Q: What does r2SCAN+D4 give for Y2Hg9Ge4F24 in P-1 (wavelength: 633, thickness: 10)?
A: The redness a* is 2, the yellowness b* is 7, the chroma C* is 7, the share of sunlight that a flat surface absorbs is 46 %, the transmittance of daylight through a film 10 nm thick is 77 % and the width of the hyperbolic range of photon energy is 1.25 eV.

Q: What does DFT (PBEsol) give for hexagonal lanthanum monotelluride in P-6m2 (wavelength: 633, thickness: 10)?
A: The redness a* is -4, the yellowness b* is -10, the chroma C* is 11, the share of sunlight that a flat surface absorbs is 65 %, the transmittance of daylight through a film 10 nm thick is 65 % and the width of the hyperbolic range of photon energy is 0.00 eV.

Task: estimate the DFT (PBEsol) result for trigonal YSiS in P3m1 (wavelength: 633, thickness: 10).
Answer: redness a* 2, yellowness b* -21, chroma C* 22, share of sunlight that a flat surface absorbs 47 %, transmittance of daylight through a film 10 nm thick 73 % and width of the hyperbolic range of photon energy 0.00 eV

Task: estimate the r2SCAN+rVV10 result for cubic Na3In5F12 in Im-3 (wavelength: 633, thickness: 10).
Answer: redness a* 25, yellowness b* 21, chroma C* 33, share of sunlight that a flat surface absorbs 67 %, transmittance of daylight through a film 10 nm thick 88 % and width of the hyperbolic range of photon energy 0.00 eV

Q: What does DFT (PBEsol) give for orthorhombic K2Li2Ba4Ag4Po3Te9 in Pmm2 (wavelength: 633, thickness: 10)?
A: The redness a* is 1, the yellowness b* is -13, the chroma C* is 13, the share of sunlight that a flat surface absorbs is 53 %, the transmittance of daylight through a film 10 nm thick is 71 % and the width of the hyperbolic range of photon energy is 1.45 eV.

Q: What does r2SCAN meta-GGA give for Cu11Zn4GeSe16 in R3m (wavelength: 555, thickness: 200)?
A: The redness a* is 23, the yellowness b* is -6, the chroma C* is 24, the share of sunlight that a flat surface absorbs is 54 %, the transmittance of daylight through a film 200 nm thick is 8 % and the width of the hyperbolic range of photon energy is 0.00 eV.

Task: estimate the r2SCAN meta-GGA result for tetragonal Ba3FeWMoO9 in P4mm (wavelength: 555, thickness: 200).
Answer: redness a* 8, yellowness b* 16, chroma C* 18, share of sunlight that a flat surface absorbs 67 %, transmittance of daylight through a film 200 nm thick 3 % and width of the hyperbolic range of photon energy 0.47 eV

Task: estimate the r2SCAN meta-GGA result for orthorhombic La4Ti2W7O27 in Cmmm (wavelength: 633, thickness: 10).
Answer: redness a* 35, yellowness b* 42, chroma C* 55, share of sunlight that a flat surface absorbs 46 %, transmittance of daylight through a film 10 nm thick 90 % and width of the hyperbolic range of photon energy 0.00 eV

Task: estimate the r2SCAN meta-GGA result for orthorhombic CsRb8AuO in Cmcm (wavelength: 633, thickness: 10).
Answer: redness a* 2, yellowness b* 44, chroma C* 44, share of sunlight that a flat surface absorbs 48 %, transmittance of daylight through a film 10 nm thick 90 % and width of the hyperbolic range of photon energy 0.00 eV

Task: estimate the r2SCAN meta-GGA result for orthorhombic SrCaV2O6 in Pmn21 (wavelength: 633, thickness: 10).
Answer: redness a* -1, yellowness b* -17, chroma C* 17, share of sunlight that a flat surface absorbs 67 %, transmittance of daylight through a film 10 nm thick 92 % and width of the hyperbolic range of photon energy 0.00 eV

Q: What does r2SCAN meta-GGA give for monoclinic Hg2TeF5 in C2 (wavelength: 633, thickness: 10)?
A: The redness a* is 40, the yellowness b* is 21, the chroma C* is 45, the share of sunlight that a flat surface absorbs is 59 %, the transmittance of daylight through a film 10 nm thick is 97 % and the width of the hyperbolic range of photon energy is 1.74 eV.

Q: What does DFT (PBEsol) give for orthorhombic LiMgGa10O16 in C2221 (wavelength: 633, thickness: 10)?
A: The redness a* is -4, the yellowness b* is -8, the chroma C* is 9, the share of sunlight that a flat surface absorbs is 74 %, the transmittance of daylight through a film 10 nm thick is 97 % and the width of the hyperbolic range of photon energy is 0.00 eV.